Calculated properties

With mBEEF, we obtain for the (10-11) surface of Mo6Cr7 (R-3m) (4.1 Å film) (remark: doubtful: it includes the strain energy of another functional's geometry) a surface formation energy of 2.87 J/m2. Calculations on Be₂Zn₃SSe₄(100) (I-4m2) (5.7-Å-thick slab) with HSE06 yield a surface formation energy of 0.43 J/m2. Calculations on MgTi(101) (P4/nmm) (16.4-Å-thick slab) with PBEsol yield a surface formation energy of 1.44 J/m2. With HSE06, we obtain for Ba₂Pt₆GaAs(11-20) (R-3m) (13.4-Å-thick slab) (remark: doubtful: it includes the strain energy of another functional's geometry) a surface formation energy of 0.93 J/m2. Calculations on Ti₂NbMoC₄(11-20) (R-3m) (6.1-Å-thick slab) with HISS (remark: doubtful: it includes the strain energy of another functional's geometry) yield a surface formation energy of 3.60 J/m2. With LDA, we obtain for YZr₂N₃(10-10) (P-3m1) (14.2-Å-thick slab) (remark: doubtful: it includes the strain energy of another functional's geometry) a surface formation energy of 3.25 J/m2. With PBEsol, we obtain for the (101) surface of Y2Pd2Al (P4/mbm) (11.7 Å film) a surface formation energy of 1.36 J/m2. With PET-OMat-S (machine-learned potential), we obtain for TaNiCu(11-20) (P-6m2) (8.3-Å-thick slab) a surface formation energy of 2.23 J/m2.